We ran DFT-PBEsol on KCu4Se3 in P4/mmm and found that its net moment is 0.00 μB/atom.
When tetragonal HfNbC2 in I41/amd is calculated with DFT-r2SCAN, the net moment is 0.00 μB/atom.